EAM (force field) run on CuAl4 [I4/mmm], (1 1 0)-oriented surface, d_slab = 6.0 Å finished: surface energy γ = 1.08 J/m^2
PET-OMat-S (machine-learned potential) run on ordered CdS0.2Se0.2Te0.6 [Cm], (0 1 0)-oriented surface, d_slab = 4.4 Å finished: surface energy γ = 0.17 J/m^2
DFT-PBEsol run on CdCN2 [I-42d], (110) surface, 3.4 Å film finished: surface energy γ = 0.28 J/m^2
optB88-vdW run on Na2TiNi2S4 [C2/m], (0 1 0)-oriented surface, d_slab = 3.5 Å (remark: doubtful: it includes the strain energy of another functional's geometry) finished: surface energy γ = 0.65 J/m^2
DFT-r2SCAN run on TaMn2Ge [Fm-3m], (1 1 0)-oriented surface, d_slab = 10.4 Å finished: surface energy γ = 1.56 J/m^2
DFT-r2SCAN run on ZrCuSi [Pnma], (0 0 1)-oriented surface, d_slab = 10.8 Å finished: surface energy γ = 2.39 J/m^2
DFT-HSE06 run on YCuP [P-6m2], (11-20)-oriented surface, d_slab = 9.7 Å (remark: doubtful: it includes the strain energy of another functional's geometry) finished: surface energy γ = 1.52 J/m^2
DFT-PBEsol run on Pt8Pd [I4/mmm], (1 1 0)-oriented surface, d_slab = 5.9 Å finished: surface energy γ = 2.25 J/m^2
DFT-PBEsol run on Ti3Ga [Pm-3m], (111) surface, 6.9 Å film finished: surface energy γ = 2.13 J/m^2
SevenNet-0 (machine-learned potential) run on Li2O [P42/mnm], (0 0 1)-oriented surface, d_slab = 18.4 Å finished: surface energy γ = 1.04 J/m^2
DFT-HSE06 run on ordered In0.8Ga0.2As0.8Sb0.2 [I-4m2], (1 0 0)-oriented surface, d_slab = 8.6 Å (remark: doubtful: it includes the strain energy of another functional's geometry) finished: surface energy γ = 0.48 J/m^2
PET-OMat-S (machine-learned potential) run on ScSe2 [C2/m], (0 0 1)-oriented surface, d_slab = 15.7 Å finished: surface energy γ = 0.27 J/m^2
SevenNet-l3i5 (machine-learned potential) run on RhPt2B [Pmmn], (1 0 0)-oriented surface, d_slab = 5.6 Å (remark: doubtful: the cells may differ in a second way, such as a distortion that only some of them made, so their differences needn't come from the stated change) finished: surface energy γ = 1.49 J/m^2
DFT-PBEsol run on Fe2P2O7 [P21/c], (0 1 0)-oriented surface, d_slab = 14.7 Å finished: surface energy γ = 0.56 J/m^2
EAM (force field) run on MoCo2Al [Fm-3m], (110) surface, 6.2 Å film finished: surface energy γ = 1.62 J/m^2
DFT-PBEsol run on MgTaRh2 [P4/mmm], (1 1 0)-oriented surface, d_slab = 6.4 Å finished: surface energy γ = 2.04 J/m^2
DFT-HSE06 run on LaCu2SnSb [P4/nmm], (1 1 0)-oriented surface, d_slab = 6.6 Å (remark: doubtful: it includes the strain energy of another functional's geometry) finished: surface energy γ = 0.91 J/m^2
DFT-HSE06 run on ScGa2AlO6 [C2/c], (0 0 1)-oriented surface, d_slab = 5.2 Å finished: surface energy γ = 1.13 J/m^2
DFT-PBEsol run on cubic ZrN, (0 0 1)-oriented surface, d_slab = 9.1 Å finished: surface energy γ = 1.67 J/m^2
DFT-HSE06 run on Fr2NbSeBr5 [I4mm], (100) surface, 11.3 Å film finished: surface energy γ = 0.07 J/m^2
HISS+SOC run on Hf2Pt2AlSb [I-42d], (1 1 0)-oriented surface, d_slab = 8.8 Å (remark: doubtful: it includes the strain energy of another functional's geometry) finished: surface energy γ = 2.06 J/m^2
PET-OMat-S (machine-learned potential) run on BaIrAs2 [Cmcm], (0 0 1)-oriented surface, d_slab = 11.3 Å finished: surface energy γ = 0.53 J/m^2
MS2 run on BiVO4 [C2], (1 0 0)-oriented surface, d_slab = 12.6 Å (remark: doubtful: it includes the strain energy of another functional's geometry) finished: surface energy γ = 0.45 J/m^2
PET-OMAD-S (machine-learned potential) run on Sr2PtSn6 [P-3m1], (0001) surface, 12.0 Å film finished: surface energy γ = 0.61 J/m^2